Calculated properties

| Formula | Case | Method | Remark | Segregation energy from a substitutional site in bulk Cu (negative if bound) (most stable site) [eV] |
|---|---|---|---|---|
| Pd at the Σ13 (431)[-111] symmetric tilt grain boundary in fcc Cu | one solute atom per 0.98 nm² | PBEsol | the same calculation in r2SCAN missed its lab check | -0.31 |